Calculated properties

hydroxyl-covered monoclinic HfO$_{2}$(001) with 7.6 bridged OH groups per nm², band of the Hf-Cl stretch of Cl bonded to two Hf (one mode per cell) at the reacting site after the step O-H* + HfCl4 → O-HfCl3* + HCl, 1.1 nm² supercell
functional: PBEsol
remark: not checked against measurements; the product may have lower forms; less sure, as it couples to atoms that were held
surface-normal component of the infrared intensity per cell: 0.0 km/mol

Q³ α-cristobalite SiO$_{2}$(101) surface (4.9 SiOH nm⁻²), band of the O-H stretch of weakly hydrogen-bonded OH bonded to Si (the lower in wavenumber of 2 such; 3 modes per cell) at the reacting site before the step O-SiMe3* + Al2Me6 → O-Al2Me5* + SiMe4 (earlier: SiMe3(NMe2) binds at O-H and loses NMe2 as HNMe2), 1.6 nm² supercell
functional: r²SCAN+rVV10
remark: not checked against measurements
surface-normal component of the infrared intensity per cell: 48 km/mol

H/Si(110) (H-capped everywhere but the reacting site), band of the rock of GeH3 bonded to Ge (2 modes per cell) at the reacting site after the step Ge2H6(g) → GeH3* + GeH3* (at two bonded surface atoms (bare Si and bare Ge)), 1.3 nm² supercell
functional: PBEsol
remark: not checked against measurements; the product may have lower forms; rough, from few k-points
I$_{IR}$ per cell (in-plane, x + y): 0.4 km/mol

hydroxylated α-Al2O3(0001), with 15.3 bridging OH per nm², band of the O-H stretch of OH bonded to two Al (one mode per cell) at the reacting site after the step O-SiMe3* + AlMe3 → O-AlMe2* + SiMe4 (earlier: SiMe3(NMe2) binds at O-H and loses NMe2 as HNMe2), 1.4 nm² cell
functional: r²SCAN+rVV10
remark: not checked against measurements; the product may have lower forms
surface-normal component of the infrared intensity per cell: 13 km/mol

a-InGaZnO$_{4}$ with 6.9 surface OH sites per nm², band of the umbrella of CH3 bonded to Si (3 modes per cell) at the reacting site after the step O-H* + SiMe3(NMe2) → O-SiMe3* + HNMe2, 1.2 nm² supercell
functional: PBEsol
remark: not checked against measurements; one small patch, and a learned potential made the glass; the product may have lower forms
surface-normal component of the infrared intensity per cell: 32 km/mol

Ru(0001) covered by a quarter monolayer of hcp-hollow O in a (2×2) structure, band of the C-C stretch of CH bonded to two C and Pt (mixed with the bend of CH bonded to two C and Pt; the 2nd highest in wavenumber of 3 such; 2 modes per cell) at the reacting site after the step Pt(MeCp)Me3 → Pt(MeCp)Me2* + Me*, 1.0 nm² supercell
functional: r²SCAN+rVV10
remark: not checked against measurements; the product may have lower forms
surface-normal component of the infrared intensity per cell: 1.7 km/mol

β-Si3N4(0001) with 6.0 NH2 and 6.0 NH per nm², band of the antisymmetric C-H stretch of CH3 bonded to N (the higher in wavenumber of 2 such; 2 modes per cell) at the reacting site after the step N-Hf(NH2)(NMe2)2* + NH3 → N-Hf(NH2)2(NMe2)* + HNMe2 (earlier: Hf(NMe2)4 binds at N-H and loses NMe2 as HNMe2, then NH3 replaces the grafted group's NMe2 with NH2, releasing HNMe2), 1.5 nm² cell
functional: PBEsol
remark: not checked against measurements; another conformer than in r2SCAN+rVV10; the product may have lower forms
surface-normal component of the infrared intensity per cell: 3.9 km/mol

bare Rh(111), band of the bend of CH bonded to two C and Ru (mixed with the C-C stretch of CH bonded to two C and Ru; the highest in wavenumber of 6 such; 2 modes per cell) at the reacting site after the step RuCp2 → Ru(C5H5)* + C5H5*, 1.0 nm² cell
functional: r²SCAN+rVV10
remark: not checked against measurements; the product may have lower forms
surface-normal component of the infrared intensity per cell: 0.0 km/mol

zinc-blende ZnS(110) with 1 ML of H$_{2}$S (one per surface Zn), one-third dissociated into SH and H, band of the S-H stretch of weakly hydrogen-bonded SH bonded to Zn (one mode per cell), 1.2 nm² supercell
functional: PBEsol
remark: not checked against measurements; rough, from few k-points
I$_{IR}$ per cell (in-plane, x + y): 640 km/mol

clean (110) surface of tungsten, band of the bend of CH bonded to two C and Ru (the 6th highest in wavenumber of 6 such; 3 modes per cell) at the reacting site after the step RuCp2 → Ru(C5H5)* + C5H5*, 1.1 nm² supercell
functional: r²SCAN+rVV10
remark: not checked against measurements; the product may have lower forms
surface-normal component of the infrared intensity per cell: 57 km/mol

clean (111) surface of iridium, band of the rock of CH3 bonded to Si (mixed with the antisymmetric Si-C stretch of CH3 bonded to Si; the 2nd highest in wavenumber of 3 such; 2 modes per cell) at the reacting site after the step SiMe3* → SiMe2* + Me* (earlier: SiMe3(NMe2) dissociates at its bond to NMe2), 1.0 nm² supercell
functional: rev-vdW-DF2
remark: not checked against measurements; the product may have lower forms
surface-normal component of the infrared intensity per cell: 0.1 km/mol